Simulation summary

1. Al2InP3 [P6322]: DFT (LDA) E_form -0.20 eV/atom
2. AsB2P [Pmc21], (001) in-plane biaxial strain of +2.4%, no out-of-plane cell relaxation: DFT (r2SCAN) (remark: without LO-TO splitting) highest phonon wavenumber at q = 0 (without LO–TO splitting) 748 cm⁻¹
3. In2AlGaTe4 [I-42m]: DFT (LDA) (remark: without LO-TO splitting) highest phonon wavenumber at q = 0 (without LO–TO splitting) 309 cm⁻¹
4. chromium monoxide [P42/mmc]: PBEsol+SOC (remark: not the ground state) net magnetization 1.55 μB/atom
5. C3PbSi3Sn [Pm], -2% biaxial strain parallel to (001): DFT (r2SCAN) average DOS within approximately ±0.2 eV of the Fermi level 0.298 states/eV per atom, strain energy per atom 10.54 meV per atom, half-trace of the in-plane stress tensor (compression negative) -5.349 GPa
6. AuCd-type IrMo, -1% biaxial strain parallel to (001): hybrid DFT (HSE06) frequency of the lowest Γ-point optical mode (negative values denote imaginary frequencies) 67.22 cm⁻¹
7. KNa2VO4 [I-42m]: DFT-PBEsol Hill-averaged shear modulus GH 18.75 GPa, E_VRH 49.21 GPa, elastic stiffness c11 102.4 GPa, elastic stiffness c12 21.91 GPa, elastic stiffness c13 34.61 GPa
8. Li2STe3Tl2 [C2], -0.5% biaxial strain parallel to (001): hybrid DFT (HSE06) calculated energy band gap 1.35 eV